Calculated properties

## clean Si(001)-2×1, band of the wag of SiH2 bonded to C and Ge (mixed with the rock of CH3 bonded to Si; one mode per cell) at the reacting site after the step SiH3CH3(g) → SiH2CH3* + H* (at neighbouring atoms of two dimers in one row (bare Ge and bare Ge)), 2.4 nm² cell
DFT-PBEsol results
remark: not checked against measurements; the product may have lower forms
infrared intensity (per cell, field normal to the surface): 7.9 km/mol

## Ge at the Sn site of monolayer SnS in its puckered, phosphorene-type phase (free-standing)
r²SCAN+rVV10 results
most stable charge with Fermi level in mid gap: 0.00 e

## clean W(110), reaction [C2H5O]* + HfCp(NMe2)3 → NMe2* + [C2H5O]Hf(C5H5)(NMe2)2 (HfCp(NMe2)3 = (cyclopentadienyl)tris(dimethylamido)hafnium) at a full inhibitor layer of ethanol (bound by EtOH → C2H5O* + ½ H2; 6.7 per nm²), in-plane cell area 1.48 nm², pressure of the gas 10 Pa
transition-state theory on r²SCAN+rVV10 results
remark: not checked against measurements; an inhibitor lifts off the surface, over an unknown barrier; from a constrained structure, not a true saddle; the final products' energy is unknown; with estimated vibrations
log10 of the net rate per site in s⁻¹, ignoring competing reactions (150 °C): -52.9
log10 of the net rate per site in s⁻¹, ignoring competing reactions (250 °C): -44.2
log10 of the net rate per site in s⁻¹, ignoring competing reactions (350 °C): -38.2

## Cu(111) surface reaction AlH(N(CH3)3) → AlH + N(CH3)3 (all species adsorbed)
harmonic transition-state theory on r²SCAN+rVV10//rev-vdW-DF2 results
remark: the same calculation in rev-vdW-DF2 missed its lab check on barriers
log10 of the forward rate constant in s⁻¹ (200 °C): 6.0
log10 of the forward rate constant in s⁻¹ (300 °C): 7.3
log10 of the forward rate constant in s⁻¹ (400 °C): 8.2
log10 of the backward rate constant in s⁻¹ (300 °C, per site at unit coverages): 8.7